Bi2WO6 (C2/m), (20-1) surface | HSE06, as a correction to r²SCAN+rVV10 | ionization energy I from DFT-HSE06: 7.37 eV | electron affinity (EA) from the HSE06 hybrid functional: 4.14 eV
Bi$_{2}$MgO$_{5}$ (No. 61), point defect Cu$_\text{Mg}$ | the study of a defect in HSE06 (with r²SCAN's lattice and size correction) | HSE06 donor ionization energy: 1.58 eV | HSE06 trap depth of the deepest defect level, relative to the nearest band edge: 0.21 eV
ZrMoN (No. 129), dilute Ir impurity | r2SCAN | iridium heat of solution: -0.67 eV | ΔH$_{sol}$(Ir) at saturation: 0.01 eV | Ir-induced volume change per dopant atom: -3.0 Å^3
BeCdSi$_{2}$P$_{4}$ (No. 121) | r²SCAN+rVV10 | magnetic moment per atom: 0.00 Bohr magnetons per atom
Lu$_{12}$TaSb$_{3}$O$_{28}$ (No. 12), (30$\bar{1}$) slab | r2SCAN | surface formation energy: 1.10 J/m²
Fe$_{5}$AlSi$_{4}$ (No. 4) | r2SCAN | magnetic moment per atom: 0.64 Bohr magnetons per atom
Mg31NbC48 (Cm) | r²SCANh | formation energy from the elements: 0.14 eV atom⁻¹
ErZr$_{2}$Sn (No. 63) | r2SCAN | K$_{0}$: 81 GPa